Simulation summary

HSEsol run on In3Ga3P5As in P3m1, no. 156 finished: calculated width of the largest electronic gap close to EF = 0.794 eV, calculated ε(lowest unoccupied) − ε(highest occupied) = 0.794 eV